First-principles data

- reduced-density amorphous InGaZnO4 (ρ = 5.53 g cm⁻³), O atom (bonded to 2 Ga and 1 Zn; 2.35 Å from the defect) at an O vacancy holding one H (charge -1; as H on metal; the missing O was bonded to 1 In and 2 Ga; nearest metals Ga at 1.6 Å, In at 2.1 Å, Ga at 2.5 Å, Zn at 3.4 Å and In at 3.5 Å): r2SCAN meta-GGA (remark: such values missed their lab check; a learned potential made the glass; metals trap two of the electrons, and in HSE06 such forms are almost never as stable as charge +1; includes a lasting rearrangement of the glass) nuclear quadrupole coupling constant C_Q of ¹⁷O 5.04 MHz, asymmetry parameter of the nuclear quadrupole interaction 0.54